DFT results

| formula | symmetry | system | method | lowest Γ-point phonon frequency excluding acoustic modes (imaginary reported as negative) [1/cm] |
|---|---|---|---|---|
| tetragonal Al5P2Sb3 | I-4m2 | - | PBEsol | 52.44 |
| hexagonal dihafnium sulfide | P63/mmc | uniaxial strain ∥ [11-20]: +1.2% | SevenNet-l3i5 (machine-learned potential) | 48.39 |